When C substituting for Si at the Σ9 (221)[1-10] symmetric tilt grain boundary of fluorite CoSi$_2$ (0.79 solute atoms/nm²) is calculated with RPBE (remark: not checked against measurements), the segregation energy from the same sort of site in bulk CoSi2 (negative if bound) (most stable site) is -1.10 eV.